DFT results

Within r²SCAN, Fe replacing Cu (FeCu) in tetragonal CoCuSn4 (P4/mmm, No. 123) (sublattice concentration 1/4) is found to have an energy of substitution of 0.66 eV. As substituting for Se (6-fold site) in Sb2Se2Te (R3m) (1 in 14) was studied in optB88-vdW, where its energy of substitution equals 1.16 eV. Within r²SCAN, Au substituting for Cu (site 2 of 3) in Y6CoCu5 (C2/m) (1 in 10) is found to have an energy of substitution of -1.31 eV. Within HSE06, Se replacing Sb (SeSb) in tetragonal RaCdSbF (P4/nmm, No. 129) (sublattice concentration 1/8) (remark: doubtful) is found to have an energy of substitution of -0.26 eV. Within SevenNet-0 (machine-learned potential), Zr replacing Ca (ZrCa) in rhombohedral CaC6 (sublattice concentration 1/8) is found to have an energy of substitution of 1.74 eV. Re substituting for Ta in β-Li3TaO4 (C2/c) (1 in 4) was studied in r2SCAN+D3(BJ)-ATM, where its energy of substitution equals 5.84 eV. Within r²SCAN, Y replacing Nb (YNb) in Cr3Si-type Nb3Pt (sublattice concentration 1/24) is found to have an energy of substitution of 0.66 eV. In substituting for Cu (site 1 of 2) in Cu2ZnSnO4 (Pmm2) (1 in 8) was studied in LDA (remark: doubtful: it includes the strain energy of another functional's geometry), where its energy of substitution equals -1.77 eV. Within SevenNet-l3i5 (machine-learned potential), Pb substituting for Al in CoPt2Al (P4/mmm) (1 in 8) is found to have an energy of substitution of 2.51 eV. Within r2SCAN+D3(BJ), Sc replacing Ca (ScCa) (next to 12 Au and 2 Ca) in hexagonal Ca2Au3Bi (P6/mmm, No. 191) (sublattice concentration 1/12) (remark: doubtful: it includes the strain energy of another functional's geometry) is found to have an energy of substitution of 0.28 eV. Pb replacing Sc (PbSc) (site 2 of 2) in rhombohedral Y2Sc2GaN5 (R3m, No. 160) (sublattice concentration 1/6) was studied in r²SCAN, where its energy of substitution equals 7.13 eV. Within PET-MAD-S 1.6 (machine-learned potential), Y replacing La (YLa) in tetragonal Ca3LaPd4 (P4/mmm, No. 123) (sublattice concentration 1/4) is found to have an energy of substitution of -0.26 eV. Within r²SCAN, As replacing Sn (AsSn) (site 1 of 2) in orthorhombic CsRbMgSn (Amm2, No. 38) (sublattice concentration 1/8) (remark: doubtful) is found to have an energy of substitution of -0.76 eV. Within PBEsol, P replacing N (PN) in trigonal Hf6N2O (P-31m, No. 162) (sublattice concentration 1/6) is found to have an energy of substitution of 2.30 eV. Bi replacing Se (BiSe) in tetradymite-type Sb2SeTe2 (sublattice concentration 1/7) was studied in rVV10, where its energy of substitution equals 1.50 eV. Within r2SCAN+SOC, Si replacing Sb (SiSb) (site 3 of 4) in rhombohedral ordered Ga0.2Al0.8As0.2Sb0.8 (R3m, No. 160) (sublattice concentration 1/28) (remark: doubtful: it includes the strain energy of another functional's geometry) is found to have an energy of substitution of 1.18 eV. Si replacing Sb (SiSb) (next to 1 Ga and 3 In) in monoclinic In3Ga2AlSb6 (Pm, No. 6) (sublattice concentration 1/12) was studied in PET-MAD-S 1.6 (machine-learned potential), where its energy of substitution equals 0.87 eV. Al substituting for Si in LaV2Si2C (P4/mmm) (1 in 8) was studied in HSE06, where its energy of substitution equals 0.76 eV. Within PBEsol, Sr substituting for K (site 1 of 2) in K4Ta3NbO12 (R-3m) (1 in 8) is found to have an energy of substitution of -2.25 eV. Within MACE-MPA-0 (machine-learned potential), Br replacing Cl (BrCl) (site 2 of 2) in rhombohedral SrTl2SnCl6 (R3, No. 146) (sublattice concentration 1/18) is found to have an energy of substitution of 0.34 eV. Hf substituting for La in MgLa2GeO6 (R-3) (1 in 8) was studied in optB88-vdW (remark: doubtful: it includes the strain energy of another functional's geometry), where its energy of substitution equals 3.72 eV. Within vdW-DF3-opt1, Se replacing Sb (SeSb) in hexagonal NaBeSb (P6_3/mmc, No. 194) (sublattice concentration 1/8) is found to have an energy of substitution of -0.26 eV. Within PBEsol, Pd replacing Co (PdCo) in tetragonal CaCo2BP (I4mm, No. 107) (sublattice concentration 1/10) is found to have an energy of substitution of 0.70 eV. Cs replacing Rb (CsRb) (site 1 of 3) in monoclinic ordered Rb1.5K0.5AuSb (Pm, No. 6) (sublattice concentration 1/12) was studied in PET-MAD-S 1.6 (machine-learned potential), where its energy of substitution equals -0.01 eV. F replacing N (FN) (site 4 of 4) in trigonal Mo7RuN8 (P3m1, No. 156) (sublattice concentration 1/16) was studied in PET-MAD-S 1.6 (machine-learned potential), where its energy of substitution equals -0.15 eV. H replacing O (HO) (next to 1 Cu) in orthorhombic Sr2CuO3 (distrontium cuprate) (Immm, No. 71) (sublattice concentration 1/15) was studied in N12, where its energy of substitution equals 3.33 eV. Within PBEsol, Mg replacing Cd (MgCd) in monoclinic CdHg2STe2 (Cm, No. 8) (sublattice concentration 1/6) is found to have an energy of substitution of -1.18 eV. Within r²SCAN, As replacing Ge (AsGe) in tetragonal BaIn4Ge2 (P4_2/mnm, No. 136) (sublattice concentration 1/8) (remark: doubtful) is found to have an energy of substitution of -0.41 eV. Within SevenNet-l3i5 (machine-learned potential), Au substituting for Ta (site 2 of 2) in 4Hb-TaSe2 (P63/mmc) (1 in 12) (remark: doubtful: it includes the strain energy of another functional's geometry) is found to have an energy of substitution of 2.55 eV. P substituting for As in IrAs3 (Im-3) (1 in 24) was studied in SCAN+rVV10 (remark: doubtful: it includes the strain energy of another functional's geometry), where its energy of substitution equals -0.17 eV. Within r²SCAN, Na replacing Ca (NaCa) in hexagonal ordered Sr0.5Ca0.5Pd2Sn (P-6m2, No. 187) (sublattice concentration 1/4) is found to have an energy of substitution of 1.52 eV. Cl replacing Te (ClTe) (3-fold site) in monoclinic AsTe2 (C2/m, No. 12) (sublattice concentration 1/24) was studied in HSE06 (remark: doubtful: the cells may differ in a second way, such as a distortion that only some of them made, so their differences needn't come from the stated change), where its energy of substitution equals -1.55 eV.